optB88-vdW//rev-vdW-DF2 predicts that the reaction Mo(N(CH3)2)4* → Mo(CH3NCH2)(N(CH3)2)3* + H* on Mo(321) precovered with 10.8 H per nm² (slab area 1.67 × 10⁻¹⁴ cm² per cell) (remark: the same calculation in rev-vdW-DF2 missed its lab check on clean surfaces' barriers; the barrier may be too low, as DFT didn't follow the whole path) has an energy barrier for the surface reaction from the adsorbed initial state of 0.61 eV, a transition-state level on the energy profile, with the gas-phase reactant as zero of -2.19 eV and a transition-state destabilization relative to the clean surface, both energies referenced to the gas (positive = less stable) of 1.55 eV.
RPBE//rev-vdW-DF2 gives the reaction OH* → H* + O* on Ir(100) an energy barrier for the surface reaction from the adsorbed initial state of 0.91 eV.
optB88-vdW//rev-vdW-DF2 predicts that the reaction Al(CH3CH(CH2)CH3)2(Cp)* → Al(CH3CH(CH2)CH3)(Cp)* + CH3CH(CH2)CH3* on Al-terminated RuAl(100) (remark: the same calculation in rev-vdW-DF2 missed its lab check; an adsorbate's ring lies on the surface, and has nearly left its metal) has an energy barrier for the surface reaction from the adsorbed initial state of 0.72 eV.
rev-vdW-DF2 predicts that the surface reaction Ru(acac)2(CO)2* -> Ru(acac)(CO)2* + acac* on the (0001) surface of Ru precovered with 5.0 H per nm² (1.59 nm² cell, acac: acetylacetonate) (remark: this method missed its lab check on clean surfaces' barriers; the search may have missed a lower arrangement of the layer; DFT didn't follow the whole path) has an energy barrier for the surface reaction from the adsorbed initial state of 0.67 eV and a transition-state level on the energy profile, with the gas-phase reactant as zero of -2.01 eV.
r2SCAN+rVV10//rev-vdW-DF2 predicts that the reaction NiCp(NO)* → Ni(cyclo[CCHCHCHCH])(NO)* + H* on Ni/Si-terminated NiSi(010) (axes b < a < c) (remark: the same calculation in rev-vdW-DF2 missed its lab check) has an energy barrier for the surface reaction from the adsorbed initial state of 1.40 eV and a transition-state level on the energy profile, with the gas-phase reactant as zero of -1.92 eV.
r2SCAN+rVV10//rev-vdW-DF2 predicts that the reaction Al(CH3CH(CH2)CH3)(acac)* → Al(CH3CH(CH2)CH3)* + acac* on Al/Cu-terminated η2-CuAl(001) (axes b < c < a) (acac: acetylacetonate) (remark: the same calculation in rev-vdW-DF2 missed its lab check) has an energy barrier for the surface reaction from the adsorbed initial state of 1.92 eV.
optB88-vdW//rev-vdW-DF2 predicts that the reaction iPr-amd* → CH3CH(CH3)NC(CH3)NC(CH3)CH3* + H* on Al/Cu-terminated θ-CuAl2(101) (iPr-amd: N,N'-diisopropylacetamidinate) (remark: the same calculation in rev-vdW-DF2 missed its lab check; the barrier may be too low, as DFT didn't follow the whole path) has an energy barrier for the surface reaction from the adsorbed initial state of 1.43 eV.
r2SCAN+rVV10//rev-vdW-DF2 gives the reaction Rh(acac)(cod)* → Rh(acac)* + cod* on Rh(111) precovered with 0.6 acac per nm² (1.57 nm² cell, acac: acetylacetonate, cod: 1,5-cyclooctadiene) (remark: the same calculation in rev-vdW-DF2 missed its lab check on clean surfaces' barriers; DFT didn't follow the whole path; the slab's lower magnetic state isn't used) an energy barrier for the surface reaction from the adsorbed initial state of 1.97 eV and a transition-state level on the energy profile, with the gas-phase reactant as zero of -1.37 eV.
r2SCAN+rVV10//rev-vdW-DF2 predicts that the reaction CH3NH2* → CH3* + NH2* on Al-terminated NiAl(100) (remark: the same calculation in rev-vdW-DF2 missed its lab check) has an energy barrier for the surface reaction from the adsorbed initial state of 1.95 eV and a transition-state level on the energy profile, with the gas-phase reactant as zero of 0.35 eV.
optB88-vdW//rev-vdW-DF2 predicts that the reaction tmeda* → CH3N(CH2)CH2CH2N(CH3)CH3* + H* on Al-terminated Ni2Al3(10-11) (tmeda: tetramethylethylenediamine) (remark: the same calculation in rev-vdW-DF2 missed its lab check) has an energy barrier for the surface reaction from the adsorbed initial state of 1.31 eV and a transition-state level on the energy profile, with the gas-phase reactant as zero of -0.40 eV.
r2SCAN+rVV10//rev-vdW-DF2 gives the surface reaction HfHCl2_ads → HfCl2_ads + H_ads on HfN(100), Hf/N termination (remark: the same calculation in rev-vdW-DF2 missed its lab check) an energy barrier for the surface reaction from the adsorbed initial state of 0.77 eV.
rev-vdW-DF2 predicts that the reaction Me-amd* → CH3NC(CH3)NCH2* + H* on Sc/Si-terminated ScSi(010) (axes c < a < b) (Me-amd: N,N'-dimethylacetamidinate) (remark: this method missed its lab check) has an energy barrier for the surface reaction from the adsorbed initial state of 1.42 eV.
RPBE//rev-vdW-DF2 predicts that the reaction Ti(CH3)2Cp2* → Ti(CH2)(CH3)Cp2* + H* on Si/Ti-terminated C54-TiSi2(131) (axes a < b < c) (remark: the barrier may be too low, as DFT didn't follow the whole path; the top lies below the separated reactants or products) has an energy barrier for the surface reaction from the adsorbed initial state of 0.96 eV and a transition-state level on the energy profile, with the gas-phase reactant as zero of 0.51 eV.
optB88-vdW//rev-vdW-DF2 predicts that the reaction Sc(MeCp)3* → Sc(MeCp)2* + (MeCp)* on Al/Sc-terminated Al3Sc(111) precovered with 6.9 CH3 per nm² (slab area 2.03 × 10⁻¹⁴ cm² per cell) (remark: the same calculation in rev-vdW-DF2 missed its lab check on clean surfaces' barriers; only an estimate, as no saddle converged) has an energy barrier for the surface reaction from the adsorbed initial state of 1.99 eV and a transition-state level on the energy profile, with the gas-phase reactant as zero of 1.18 eV.
rev-vdW-DF2 gives scission of chemisorbed Mo(CH3NCH2) into adsorbed Mo and adsorbed CH3NCH2 on Si-terminated Mo5Si3(110) (remark: this method missed its lab check) an energy barrier for the surface reaction from the adsorbed initial state of 1.53 eV.
RPBE//rev-vdW-DF2 predicts that the reaction CH3N* → CH2N* + H* on Pt(111) has an energy barrier for the surface reaction from the adsorbed initial state of 1.37 eV.